Sn2AgTe3 (Immm), (103) face / the study of adsorption in HSE06 (starting from r2SCAN+rVV10's structures) / ΔE_ads(CO) at the HSE06 level -0.01 eV
Cd2CaSb2 (P-3m1), (0001) face, slab: large / the study of adsorption in HSE06 (starting from r2SCAN's structures) / ΔE_ads(CO) at the HSE06 level -0.08 eV
ordered InTe0.5Se0.5 (P-6m2), (11-24) face / the study of adsorption in HSE06 (starting from r2SCAN+rVV10's structures) / ΔE_ads(CO) at the HSE06 level -0.29 eV
AuRb4S (P4/nmm), (001) face, slab: large / the study of adsorption in HSE06 (starting from r2SCAN+rVV10's structures) / ΔE_ads(CO) at the HSE06 level 0.11 eV
HfAg2Ba2Se5 (C2/m), (100) face, slab: large / the study of adsorption in HSE06 (starting from r2SCAN+rVV10's structures) / ΔE_ads(CO) at the HSE06 level -0.16 eV
MgAg2GeS4 (Pc), (010) face, slab: large / the study of adsorption in HSE06 (starting from r2SCAN+rVV10's structures) / ΔE_ads(CO) at the HSE06 level -0.38 eV
AgHoTe2 (P-42_1m), (001) face / the study of adsorption in HSE06 (starting from r2SCAN's structures) / ΔE_ads(CO) at the HSE06 level -0.46 eV
Cs6GaSb3 (P21/m), (10-1) surface / the study of adsorption in HSE06 (starting from r2SCAN's structures) / ΔE_ads(CO) at the HSE06 level -0.14 eV
SnGa2Te (I-42d), (110) face / the study of adsorption in HSE06 (starting from r2SCAN's structures) / ΔE_ads(CO) at the HSE06 level -0.19 eV
MgRu2Si (Fm-3m), (110) surface / the study of adsorption in HSE06 (starting from r2SCAN's structures) / ΔE_ads(CO) at the HSE06 level -2.585 eV
half-Heusler SnAuMg (F-43m), (111) face / the study of adsorption in HSE06 (starting from r2SCAN's structures) / ΔE_ads(CO) at the HSE06 level -0.32 eV
β-ZnP2 (P21/c), (100) surface / the study of adsorption in HSE06 (starting from r2SCAN's structures) / ΔE_ads(CO) at the HSE06 level -0.37 eV
Sn3FeCu2S8 (R-3m), (10-11) face / the study of adsorption in HSE06 (starting from r2SCAN+rVV10's structures) / ΔE_ads(CO) at the HSE06 level -0.47 eV
Nb6RhPd (Pm-3), (111) surface / the study of adsorption in HSE06 (starting from r2SCAN's structures) / ΔE_ads(CO) at the HSE06 level -3.056 eV
TeSe2 (C2), (100) face / the study of adsorption in HSE06 (starting from r2SCAN+rVV10's structures) / ΔE_ads(CO) at the HSE06 level 0.01 eV
AgTbBaTe3 (Cmcm), (010) face, slab: large / the study of adsorption in HSE06 (starting from r2SCAN's structures) / ΔE_ads(CO) at the HSE06 level -0.24 eV
La2SnO (P4/nmm), (001) surface / the study of adsorption in HSE06 (starting from r2SCAN's structures) / ΔE_ads(CO) at the HSE06 level -0.41 eV
PtCuZn2 (Pmmn), (100) surface / the study of adsorption in HSE06 (starting from r2SCAN's structures) / ΔE_ads(CO) at the HSE06 level -1.09 eV
Cu3PdSm4 (Pmm2), (001) face, slab: large / the study of adsorption in HSE06 (starting from r2SCAN's structures) / ΔE_ads(CO) at the HSE06 level -1.803 eV
Na2AgF4 (P21/c), (10-2) surface / the study of adsorption in HSE06 (starting from r2SCAN's structures) / ΔE_ads(CO) at the HSE06 level -0.07 eV
Cs5P2I (I4/mcm), (001) face / the study of adsorption in HSE06 (starting from r2SCAN+rVV10's structures) / ΔE_ads(CO) at the HSE06 level -0.12 eV
cesium triiodide (Pnma), (010) face / the study of adsorption in HSE06 (starting from r2SCAN+rVV10's structures) / ΔE_ads(CO) at the HSE06 level -0.08 eV
AuCs4Cl3 (Cmmm), (201) face / the study of adsorption in HSE06 (starting from r2SCAN+rVV10's structures) / ΔE_ads(CO) at the HSE06 level -0.04 eV
stannite GaZn2CuSe4, (102) face / the study of adsorption in HSE06 (starting from r2SCAN's structures) / ΔE_ads(CO) at the HSE06 level -0.53 eV
InCs2Cl5 (P4/mmm), (100) face / the study of adsorption in HSE06 (starting from r2SCAN+rVV10's structures) / ΔE_ads(CO) at the HSE06 level -0.08 eV
BiRbO2 (C2/c), (010) face / the study of adsorption in HSE06 (starting from r2SCAN+rVV10's structures) / ΔE_ads(CO) at the HSE06 level -0.41 eV
Mn2As3O6Br (P2/c), (010) face / the study of adsorption in HSE06 (starting from r2SCAN's structures) / ΔE_ads(CO) at the HSE06 level 0.00 eV
HgAg12S6 (R-3), (10-11) face / the study of adsorption in HSE06 (starting from r2SCAN's structures) / ΔE_ads(CO) at the HSE06 level -0.22 eV
Bi4GeTe7 (P-3m1), (0001) face / the study of adsorption in HSE06 (starting from r2SCAN+D4's structures) / ΔE_ads(CO) at the HSE06 level -0.04 eV
AgRuF7 (P21/c), (100) surface / the study of adsorption in HSE06 (starting from r2SCAN+rVV10's structures) / ΔE_ads(CO) at the HSE06 level -0.05 eV
BiScS3 (R3c), (11-20) surface / the study of adsorption in HSE06 (starting from r2SCAN+rVV10's structures) / ΔE_ads(CO) at the HSE06 level -0.51 eV
TcAg6F12 (R-3), (0001) face / the study of adsorption in HSE06 (starting from r2SCAN's structures) / ΔE_ads(CO) at the HSE06 level -0.48 eV